Simulation summary

[r2SCAN meta-GGA] La4Rh2In5 (P2/m): intensity reflection coefficient at 450 nm = 50 %, intensity reflection coefficient at 550 nm = 54 %, intensity reflection coefficient at 633 nm = 59 %, intensity reflection coefficient at 650 nm = 60 %
[r²SCAN+rVV10] BaCuSb2 (P4/nmm): intensity reflection coefficient at 450 nm = 32 %, intensity reflection coefficient at 550 nm = 27 %, intensity reflection coefficient at 633 nm = 50 %, intensity reflection coefficient at 650 nm = 54 %
[r2SCAN meta-GGA] YCu5Al7 (Imm2): intensity reflection coefficient at 450 nm = 62 %, intensity reflection coefficient at 550 nm = 62 %, intensity reflection coefficient at 633 nm = 61 %, intensity reflection coefficient at 650 nm = 60 %
[r2SCAN meta-GGA] Y3AgAl3Ge2 (P-62m): intensity reflection coefficient at 450 nm = 56 %, intensity reflection coefficient at 550 nm = 51 %, intensity reflection coefficient at 633 nm = 54 %, intensity reflection coefficient at 650 nm = 55 %
[r2SCAN meta-GGA] Zr2Pd3 (Cmcm): intensity reflection coefficient at 450 nm = 39 %, intensity reflection coefficient at 550 nm = 36 %, intensity reflection coefficient at 633 nm = 42 %, intensity reflection coefficient at 650 nm = 42 %
[r²SCAN+rVV10] RaLaCl4 (C2/c): intensity reflection coefficient at 450 nm = 11 %, intensity reflection coefficient at 550 nm = 17 %, intensity reflection coefficient at 633 nm = 20 %, intensity reflection coefficient at 650 nm = 20 %
[r2SCAN meta-GGA] AuSb2As (R-3m): intensity reflection coefficient at 450 nm = 87 %, intensity reflection coefficient at 550 nm = 87 %, intensity reflection coefficient at 633 nm = 88 %, intensity reflection coefficient at 650 nm = 88 %
[r2SCAN meta-GGA] MgCu2 (P63/mmc): intensity reflection coefficient at 450 nm = 67 %, intensity reflection coefficient at 550 nm = 76 %, intensity reflection coefficient at 633 nm = 80 %, intensity reflection coefficient at 650 nm = 82 %